NH₂/NH-terminated β-Si₃N₄(0001) (6.0 and 6.0 nm⁻², respectively), reaction N-Zr(C5H5)(NH2)2* + NH3 → N-Zr(NH2)3* + CpH (co-reactant's ligand exchange; following N-H* + ZrCp(NMe2)3 → N-Zr(C5H5)(NMe2)2* + HNMe2 and then N-Zr(C5H5)(NMe2)2* + NH3 → N-Zr(C5H5)(NH2)(NMe2)* + HNMe2 and then N-Zr(C5H5)(NH2)(NMe2)* + NH3 → N-Zr(C5H5)(NH2)2* + HNMe2; the grafted Zr is bonded to one NH of the surface), simulation box cross-sectional area: 1.50 nm2 / HSE06-D3(BJ)//r2SCAN+rVV10 / lowest unoccupied level of the slab (after the step, with any gaseous product gone, relative to vacuum): -0.90 eV
hydrogen-passivated Si₀.₅Ge₀.₅(100)-2×1 surface with a single H bonded to every dimer atom, etch step (*Ge)(*Si)GeF2 + HF(g) + H2O(g) → (*Si)GeF3 + *GeH + H2O(g) (HF breaking the Ge-Ge back bond, with H2O as the proton's relay; once the site has reacted with 1 HF), at the Ge that loses its 2.42 Å bond, starting from F at 1.75 and 1.77 Å, Si at 2.39 Å and Ge at 2.42 Å, 1.22 nm² surface cell / r2SCAN+rVV10 (remark: its k-points omit Γ, so the gap may be too wide; one random arrangement of the alloy) / lowest unoccupied level of the slab (after the step, with any gaseous product gone, relative to vacuum): -3.84 eV
H-terminated 4H-SiC(0001) (one H per surface Si atom), etch step (*C)3Si• + NF3(g) → (*C)3SiF + NF2(g) (the dangling bond taking F from NF3), simulation box with 0.98 nm² in-plane area / HSE06-D3(BJ)//r2SCAN+rVV10 (remark: on the hexagonally stacked one of this polytype's two terraces) / lowest unoccupied level of the slab (after the step, with any gaseous product gone, relative to vacuum): -3.29 eV
hydrogen-terminated germanium (110) with one Ge-H bond per top-layer atom, etch step (*Ge)(*GeH)2Ge• + CH3F(g) → (*Ge)(*GeH)2GeF + CH3(g) (the dangling bond taking F from CH3F), simulation box with 1.36 nm² in-plane area / r2SCAN+rVV10 (remark: its k-points omit Γ, so the gap may be too wide) / lowest unoccupied level of the slab (after the step, with any gaseous product gone, relative to vacuum): -3.05 eV